DFT results

Within RPBE, IrMn3 in No. 194 is found to have a cell volume per atom of 12 Å^3/atom.
A (100)-oriented surface of WVN2 in No. 44 (film 9.8 angstroms in thickness) was studied in vdW-DF-C09, where its density of states within about 0.2 eV of the Fermi energy equals 0.467 states/eV per atom.
Within r2SCAN, Te3Se5 in No. 221 is found to have a cell volume per atom of 26 Å^3/atom.
Within PBEsol, the (11-20) surface of CdZn2Te3 in P3m1 (6.7 Å film) is found to have an EA of 3.7 eV.